DFT results

Sn3PbSe2Te2 [I4/mmm], +3% biaxial strain in the (001) plane, other dimensions held / DFT (PBE) / calculated E_gap: 0.0 eV